[r²SCAN+rVV10] adsorbate-free Ru(0001), surface Ru atom (bonded to H and 9 Ru, and to N of the adsorbate; 0.1 Å above the adsorbate-free surface's top heavy atom) beside the adsorbed product of the step NH3 → NH2* + H* (NH3 dissociates at a bond to H), 0.99 nm⁻² coverage (remark: the product may have lower forms): d(Ru–H) = 1.86 Å, Ru-Ru bond length (min) = 2.61 Å, d_max(Ru–Ru) = 2.77 Å, Ru–N(ads) bond length = 2.11 Å
[r²SCAN+rVV10] bare RuAl (110) substrate, surface Ru atom (bonded to H, 6 Al and 4 Ru; level with the adsorbate-free surface's top heavy atom; one of 2 alike) beside reacted SiH2Cl2 (split into ClSi (on Ru), 2 × H (on Ru) and Cl (on Al and Ru)), 1.00 nm⁻² coverage (remark: other products may be lower): d(Ru–H) = 1.86 Å, Ru-Al bond length (min) = 2.54 Å, longest Ru-Al bond distance = 2.60 Å, Ru-Ru bond length (min) = 2.96 Å, d_max(Ru–Ru) = 3.02 Å